First-principles data

AlW4Mo5 [P4/mmm] | MACE-MPA-0 (machine-learned potential) | volume: 16 Å^3/atom